Computed values

## amorphous HfO2 film surface with an areal OH density of 6.7/nm², reaction O-H* + GaCl3 → O-GaCl2* + HCl, 1.19 nm² surface unit cell, gas-phase pressure of 10 Pa
transition-state theory on HSE06-D3(BJ)//r2SCAN+rVV10 results
remark: r2SCAN+rVV10 missed its lab check on sticking probabilities; a by-product's leaving isn't counted; a lower path may exist; an upper limit; includes a surface proton's move; one patch of a glass that a learned potential made; the adsorbed product is no minimum; the products lie above the transition state; the saddle covers only an earlier part of the step; with estimated vibrations
log₁₀ of the net reaction rate per surface site (s⁻¹) at 150 °C, side reactions ignored: -2.1
log₁₀ of the net reaction rate per surface site (s⁻¹) at 250 °C, side reactions ignored: 0.7
log₁₀ of the net reaction rate per surface site (s⁻¹) at 350 °C, side reactions ignored: 2.5
log₁₀ of the net reaction rate per surface site (s⁻¹) at 450 °C, side reactions ignored: 3.7